Ta2Mo3 [R-3m] was studied in DFT (r2SCAN), where its interband ε2 (3 eV) equals 25 and its interband ε2 (5 eV) equals 20.

Ca2ZrIr4Ga3 [P-4m2, no. 115] was studied in DFT (r2SCAN), where its permittivity at 633 nm (ε1) equals 0.29 and its permittivity at 633 nm (ε2) equals 20.

Hf2ZrCu [P4/mmm, no. 123] was studied in DFT (r2SCAN), where its colour CIELAB (L*) equals 81, its colour CIELAB (a*) equals 1, its colour CIELAB (b*) equals 4 and its colour CIELAB (C*) equals 4.

Sr3SnAs4 [Pnma] was studied in r²SCAN+rVV10, where its electrons per atom (filled shells, Sn 5s) equals 1.3, its band centre from the valence band top (filled shells, Sn 5s) equals -8.20 eV, its electrons per atom (filled shells, Sn 5p) equals 2.4, its electrons per atom (filled shells, As 4s) equals 1.7, its band centre from the valence band top (filled shells, As 4s) equals -10.25 eV and its electrons per atom (filled shells, As 4p) equals 4.2.

Pd13Cu3 [Amm2, no. 38] was studied in DFT (r2SCAN), where its states at the Fermi level equals 1.27 per eV per atom.

Tb5Au2Sb [I4/mcm, no. 140] was studied in DFT (r2SCAN), where its colour CIELAB (L*) equals 74, its colour CIELAB (a*) equals 0.00, its colour CIELAB (b*) equals 9 and its colour CIELAB (C*) equals 9.

Within DFT (r2SCAN), Mn4Co8Ga3Al [R-3m, no. 166] is found to have a states at the Fermi level of 0.37 per eV per atom.

Within r²SCAN+rVV10, LiTl2AgTe2 [Ibam] is found to have a hole mass (along c) of 0.28 m_e, a hole mass (along a) of 0.62 m_e and a hole mass (along b) of 1.3 m_e.

pyrite-type PbO2 [Pa-3, no. 205] was studied in DFT (r2SCAN), where its states at the Fermi level per eV per atom of its element (Pb 6s) equals 0.00, its states at the Fermi level per eV per atom of its element (Pb 6p) equals 0.001 and its states at the Fermi level per eV per atom of its element (O 2p) equals 0.062.

Y5AgAu2 [I4/mcm] was studied in DFT (r2SCAN), where its computed band gap with spin-orbit coupling equals 0.00 eV.

Within DFT (r2SCAN), LaMg6Ag6 [Immm, no. 71] is found to have a states at the Fermi level of 0.52 per eV per atom.

SiH3Te [P-1, no. 2] was studied in r²SCAN+rVV10 shifted to the HSE06 gap, where its computed onset above band gap equals 0.02 eV, its onset of direct absorption at 10 per μm equals 0.55 eV, its direct absorption at 589 nm equals 1.0 per μm and its efficiency of an ideal solar cell 0.5 μm thick by direct absorption equals 14.7 %.

VPt6In [P4/mmm, no. 123] was studied in r²SCAN with spin–orbit coupling, where its magnetic anisotropy constant equals 2.83 MJ/m³ and its magnetic anisotropy energy equals 2.2 meV per magnetic atom.

Rb3U3SnSe8 [R-3m, no. 166] was studied in r²SCAN+rVV10, where its band centre from the Fermi level (filled shells, Sn 5s) equals -5.55 eV, its electrons per atom (filled shells, Sn 5p) equals 1.7, its electrons per atom (filled shells, Se 4p) equals 4.6 and its band centre from the Fermi level (filled shells, Se 4p) equals -2.93 eV.

Within hybrid DFT (HSE06), C16H14NPS2 [Pc, no. 7] is found to have a computed band gap of 3.76 eV.

Ca3La2UP6 [C2/m] was studied in r²SCAN+rVV10, where its formation energy equals -1.44 eV/atom.

Sr3In2Sn [Cmmm] was studied in DFT (r2SCAN), where its states at the Fermi level equals 0.30 per eV per atom.

PbZrV2O8 [P-3m1, no. 164] was studied in DFT (r2SCAN), where its electron density of states mass equals 3.9 m_e, its effective density of conduction states at 300 K equals 1.9e+20 per cm³, its distance to the next conduction band equals 0.00 eV, its hole mass equals 1.9 m_e, its hole density of states mass equals 5.5 m_e and its effective density of valence states at 300 K equals 3.2e+20 per cm³.

Within DFT (r2SCAN), Tl3Mg2US6 [C2/m, no. 12] is found to have a field gradient Vzz (Mg) of 0.171 ×10²¹ V/m², a field gradient's asymmetry (Mg) of 0.47, a quadrupole coupling size (Mg) of 0.824 MHz and a highest NQR line (Mg) of 0.238 MHz.

Ag5Br4F2 [C2/m, no. 12] was studied in r²SCAN+rVV10, where its reflectance (450 nm) equals 13 %, its reflectance (550 nm) equals 10 %, its reflectance (633 nm) equals 8 % and its reflectance (650 nm) equals 8 %.

Within DFT (r2SCAN), YAu4Ge2 [Cmmm, no. 65] is found to have a colour CIELAB (L*) of 79, a colour CIELAB (a*) of 2, a colour CIELAB (b*) of 1 and a colour CIELAB (C*) of 3.

Ag4AuIn [Cmmm] was studied in DFT (r2SCAN), where its colour CIELAB (L*) equals 91, its colour CIELAB (a*) equals 2, its colour CIELAB (b*) equals 6 and its colour CIELAB (C*) equals 7.

Ba2LaGaTe5 [P-1, no. 2] was studied in r²SCAN+rVV10, where its distance to the next valence band equals 0.15 eV.

Within r²SCAN+rVV10, C12H14FeN4O6 [P-1, no. 2] is found to have an elastic constant (C44) of 11.1 GPa, an elastic constant (C55) of 21.1 GPa, an elastic constant (C66) of 9.9 GPa, an elastic constant (C14) of 10.4 GPa, an elastic constant (C15) of -17.0 GPa and an elastic constant (C16) of -12.1 GPa.

ordered Hf0.25Ti0.75Si [Pm, no. 6] was studied in DFT (r2SCAN), where its mean Bader charge (Hf) equals 1.36 e, its mean Bader charge (Ti) equals 1.25 e and its mean Bader charge (Si) equals -1.28 e.

Within DFT (r2SCAN), La4ZnC [C2/c, no. 15] is found to have a mean Bader basin volume (La) of 31.1 Å³, a mean Bader basin volume (Zn) of 35.8 Å³ and a mean Bader basin volume (C) of 18.5 Å³.

Within DFT (r2SCAN), kyawthuite (BiSbO4) is found to have an electrons per atom (filled shells, Bi 6s) of 1.8, a band centre from the valence band top (filled shells, Bi 6s) of -8.04 eV, an electrons per atom (filled shells, Bi 6p) of 1.2, a band centre from the valence band top (filled shells, Bi 6p) of -3.85 eV, an electrons per atom (filled shells, Sb 5s) of 0.7 and a band centre from the valence band top (filled shells, Sb 5s) of -8.31 eV.

C18H17BrN2O2 [P21, no. 4] was studied in r²SCAN+rVV10, where its hole mass (along a) equals 4.1 m_e and its hole mass (along b) equals 15 m_e.

Mg2RuGa6 [P-3m1, no. 164] was studied in DFT (r2SCAN), where its field gradient Vzz (Mg) equals 1.55 ×10²¹ V/m², its field gradient's asymmetry (Mg) equals 0.00, its quadrupole coupling size (Mg) equals 7.46 MHz, its highest NQR line (Mg) equals 2.24 MHz, its field gradient Vzz (Ru) equals -5.57 ×10²¹ V/m² and its field gradient's asymmetry (Ru) equals 0.00.

Pt4Ga3Al [R3] was studied in DFT (r2SCAN), where its interband ε2 (0.5 eV) equals 9.4, its interband ε2 (0.75 eV) equals 6.2, its interband ε2 (1 eV) equals 33, its interband ε2 (1.25 eV) equals 43, its interband ε2 (1.5 eV) equals 33 and its interband ε2 (2 eV) equals 18.

Within DFT (r2SCAN), Ti4ZnAlN2 [P-6m2, no. 187] is found to have a mean Bader charge (Ti) of 1.40 e, a mean Bader charge (Zn) of -0.96 e, a mean Bader charge (Al) of -0.84 e and a mean Bader charge (N) of -1.90 e.

ordered KBr0.2Cl0.8 [C2/m, no. 12] was studied in r²SCAN+rVV10, where its bulk over shear modulus equals 1.91, its longitudinal sound speed equals 3.93 km/s, its transverse sound speed equals 2.18 km/s, its mean sound speed equals 2.43 km/s, its Debye temperature equals 230 K and its minimum lattice thermal conductivity equals 0.47 W/(m K).